DFT results

At the r2SCAN+rVV10 level, the band of the O-H stretch of weakly hydrogen-bonded OH bonded to Hf (one mode per cell) at the reacting site before the step O-Hf(C5H5)(OH)2* + H2O → O-Hf(OH)3* + CpH (earlier: HfCp(NMe2)3 binds at O-H and loses NMe2 as HNMe2, then H2O replaces the grafted group's NMe2 with OH, releasing HNMe2 (twice)) on α-cristobalite SiO2(101) surface with 4.9 single silanol groups per nm² (1.6 nm² per periodic cell) shows a mean length of the stretching bonds of 0.968 Å, a Cartesian force constant between the bond's two atoms (along the bond) of 47.1 eV/Å² and a hydrogen-bond length from H to O of 2.26 Å.